Simulation summary

r2SCAN+rVV10 with HSE06 band edges run on rhombohedral ordered Hf0.75Zr0.25S2 (space group R-3m), iron-on-hafnium substitution finished: transition level above valence band (+1/0) = 0.38 eV, transition level below conduction band (+1/0) = 1.32 eV, transition level above valence band (0/-1) = 0.58 eV, transition level below conduction band (0/-1) = 1.12 eV, transition level above valence band (-1/-2) = 1.51 eV, transition level below conduction band (-1/-2) = 0.19 eV
DFT-r2SCAN run on 4H-SiC (space group P63mc), B on Si's site next to Sc on Si's site finished: binding energy (positive if they attract) (B_Si(-1) + Sc_Si(0) → B_Si–Sc_Si(-1)) = 0.56 eV, binding energy (positive if they attract) (B_Si(-1) + Sc_Si(-1) → B_Si–Sc_Si(-2)) = -0.37 eV